MgHg4STe4 (space group Imm2) by HSE06 → electron effective mass m* 0.04 m0
MgCdHgSe₃ (space group P-4m2) by TASK → electron effective mass m* 0.17 m0
Ba2CaZnO4 (space group Cmmm) by PBEsol → electron effective mass m* 0.33 m0
RbKNb2O6 (space group I4mm) by r²SCAN (remark: doubtful) → electron effective mass m* 0.44 m0
Rb2Ba2AsSb (space group P4mm) by PBEsol → electron effective mass m* 0.26 m0
HfGeO4 (space group I41/amd) by r²SCAN → electron effective mass m* 0.47 m0
Al₃B₂P₅ (space group R3m) by r2SCAN+rVV10 → electron effective mass m* 0.38 m0
BaMg₅P₄ (space group P-3m1) by HSE06 → electron effective mass m* 0.43 m0
Sr4SeSBr4 (space group C2/m) by vdW-DF3-opt2 (remark: doubtful) → electron effective mass m* 0.75 m0
LiReO₄ (space group I-4) by PBEsol (remark: doubtful) → electron effective mass m* 3.54 m0
LuHAt₂ (space group P6₃/mmc) by TASK → electron effective mass m* 0.62 m0
Ba₃Lu₂O₆ (space group I4/mmm) by r2SCAN+D3(BJ)-ATM → electron effective mass m* 1.13 m0
HfSnGe₂O₈ (space group Cmm2) by PBEsol → electron effective mass m* 0.27 m0
AlGa₃S₄Te₂ (space group Cm) by MS1 → electron effective mass m* 0.45 m0
BaSrAg2Te2F2 (space group P4mm) by AM05 → electron effective mass m* 0.22 m0
Zn₆S₃Se₂Te (space group P31m) by PBEsol → electron effective mass m* 0.14 m0
PtS₂O₈ (space group C2/m) by r2SCAN+D3(BJ) (remark: doubtful: it relaxed to a cell whose proportions differ from the given one's by over 8%) → electron effective mass m* 2.34 m0
Ag₂CdGeSe₂S₂ (space group P1) by r²SCAN → electron effective mass m* 0.13 m0
CaPbF₆ (space group R-3) by TPSS → electron effective mass m* 0.65 m0
Cd₄Hg₄S₇Se (space group P3m1) by r2SCAN-L (remark: doubtful: the gap is so narrow that the bands may be inverted) → electron effective mass m* 0.05 m0
CdAgRhH6 (space group F-43m) by LMBJ → electron effective mass m* 0.71 m0
Li3Ta2NbO9 (space group Cmmm) by PBEsol → electron effective mass m* 0.42 m0
CsSrAlI6 (space group P312) by r²SCAN → electron effective mass m* 0.76 m0
GaBiIn₂S₆ (space group Cm) by HSE06+D3(BJ) → electron effective mass m* 0.59 m0